Simulation summary

Formula & Space group & Case & Functional & Remark & Surface energy γ [J/m2] \\
\hline
Sc3MgRu4 & Im-3m & (411) surface & r2SCAN & - & 1.65 \\
ZrTa3N4 & Pm-3m & (100) surface & PBEsol & - & 1.40 \\
(51$\bar{1}$)-oriented monoclinic Fe$_{8}$In$_{2}$Si surface & #12 & - & r2SCAN & - & 1.65 \\
(001)-oriented CdSb-type zinc monoantimonide surface & - & - & r2SCAN & - & 0.37 \\
(110)-oriented orthorhombic NbIBr$_{3}$ surface & #71 & - & r2SCAN+rVV10 & - & 0.27 \\
(0001)-oriented rhombohedral CuSbS$_{3}$ surface & #148 & - & r2SCAN+D4 & - & 0.16 \\
(010)-oriented orthorhombic Mg$_{2}$GaSbN$_{4}$ surface & #31 & - & r2SCAN & - & 1.33 \\
(110)-oriented tetragonal LaHfPd$_{6}$ surface & #123 & - & r2SCAN & - & 1.64 \\
(001)-oriented triclinic ScGe$_{3}$Te$_{6}$ surface & #2 & - & r2SCAN+rVV10 & - & 0.14 \\
(10$\bar{1}$1)-oriented hexagonal LaCo$_{2}$Ga$_{9}$ surface & #191 & NSP calculation & r2SCAN & - & 0.92 \\
(100)-oriented cubic MgMnCr$_{4}$O$_{8}$ surface & #216 & - & r2SCAN+U & - & 1.59 \\
(110)-oriented orthorhombic Al$_{8}$GeO$_{14}$ surface & #26 & - & r2SCAN & - & 1.85 \\
(211)-oriented tetragonal YAg$_{4}$Zn$_{2}$ surface & #139 & - & r2SCAN & - & 1.08 \\
hexagonal chromium dinitride (CrN$_{2}$) & #194 & (20$\bar{2}$1) surface plane, NSP calculation & r2SCAN & - & 2.93 \\
HfSb & P213 & (100) surface & r2SCAN & - & 1.10 \\
(100)-oriented tetragonal Pd$_{8}$In$_{2}$As surface & #123 & - & r2SCAN & - & 1.42 \\
(010)-oriented orthorhombic Ag$_{5}$Au$_{3}$ surface & #65 & - & r2SCAN & - & 1.05 \\
(101)-oriented orthorhombic CaSc$_{2}$S$_{4}$ surface & #62 & - & r2SCAN & - & 0.78 \\
(100)-oriented monoclinic K$_{3}$NaRu$_{2}$O$_{8}$ surface & #15 & - & r2SCAN & - & 0.37 \\
tetragonal tricadmium silicate (Cd$_{3}$SiO$_{5}$) & #129 & (100) surface plane & r2SCAN & - & 1.05 \\
LaOsGe3 & I4mm & (001) surface & r2SCAN & - & 1.23 \\
(111)-oriented Cr$_{2}$AlB$_{2}$ MAB phase surface & - & - & r2SCAN & - & 2.40 \\
(100)-oriented monoclinic As$_{2}$Se$_{2}$S surface & #12 & - & r2SCAN+rVV10 & - & 0.19 \\
Cu$_{2}$HgSe$_{2}$SnTe$_{2}$(100) surface & C2 & - & r2SCAN+rVV10 & - & 0.40 \\
(101)-oriented tetragonal AgCuInGaTe$_{4}$ surface & #82 & - & r2SCAN & - & 0.34 \\
AgZn2InTe4 & I-4 & (100) surface & r2SCAN & - & 0.54 \\
(10$\bar{1}$0)-oriented hexagonal InAlO$_{3}$ surface & #194 & - & r2SCAN & - & 1.17 \\
(0001)-oriented rhombohedral LiLaTe$_{2}$ surface & #166 & - & r2SCAN & - & 0.19 \\
Os2NbGa & Fm-3m & (111) surface & r2SCAN & - & 3.24 \\
(111)-oriented cubic La$_{2}$InTe surface & #225 & - & r2SCAN & - & 0.39 \\
Cd3BeTe4 & P-43m & (310) surface & r2SCAN & perhaps lowered by a distortion & 0.39 \\
TaB & Cmcm & (130) surface & r2SCAN & - & 3.68 \\